Simulation summary

crystal; symmetry; case; functional; remark; A_iso(⁶⁹Ga) [MHz]; dipolar hyperfine coupling T(⁶⁹Ga) (A∥ = A_iso + 2T) [MHz]
wurtzite GaN; P63mc; Al on Ga's site next to a vacancy of Ga, charge -2, spin 1/2, about C1 symmetry, nucleus: Ga with 4 N at 1.92 to 1.96 Å, 1.92 Å from the atom with the most spin; HSE06; the isotropic part lacks core polarization; -103; 1.13
diamond cubic Si; Fd-3m; Ga_Si-Ga_Si, charge -1, spin 1/2, about D3d symmetry, nucleus: Ga with 3 Si at 2.38 Å and 1 Ga at 2.59 Å, part of the defect and with the most spin, mean of 2 alike; PBEsol on HSE06 geometries; the isotropic part lacks core polarization; 49.1; 62.5
InGaZnO4; P2/m; v_In-v_O, Ga and Zn ordered in rows, charge 0, spin 1/2, on the In site with 6 O at a mean 2.19 Å and the O site with 3 In and 1 Zn at a mean 2.12 Å, about Cs symmetry, nucleus: Ga with 5 O at 1.87 to 2.17 Å, 4.81 Å from the atom with the most spin, mean of 2 alike; r²SCAN on HSE06 geometries; "the isotropic part lacks core polarization; in a test radical the isotropic part was over 25% off the all-electron value"; -7.75; 0.31
beta-Ga2O3; C2/m; Mg_Ga center, charge 0, spin 1/2, on the Ga site with 6 O at a mean 2.00 Å, about C1 symmetry, nucleus: Ga with 4 O at 1.81 to 1.92 Å, 1.92 Å from the atom with the most spin; HSE06; the isotropic part lacks core polarization; -75.9; 2.12
zinc-blende GaAs; F-43m; O on As's site next to a vacancy of Ga, charge -1, spin 1/2, about Cs symmetry, nucleus: Ga with 4 As at 2.44 to 2.47 Å, 2.44 Å from the atom with the most spin, mean of 2 alike; r²SCAN on HSE06 geometries; "the isotropic part lacks core polarization; in a test radical the isotropic part was over 25% off the all-electron value"; -25.0; 1.56
3C-GaP; -; v_P center, charge -2, spin 1/2, about C2 symmetry, nucleus: Ga with 3 P at 2.41 to 2.57 Å and 1 Ga at 2.84 Å, with the most spin, mean of 2 alike; HSE06; "this charge is never the stable one; the isotropic part lacks core polarization"; 1503; 22.4
α-quartz SiO2; P3221; Ga_Si-N_O, charge +1, spin 1/2, about C1 symmetry, nucleus: Ga with 3 O at 1.74 to 2.06 Å and 1 N at 1.95 Å, part of the defect, 1.95 Å from the atom with the most spin; HSE06; the isotropic part lacks core polarization; -98.4; -2.75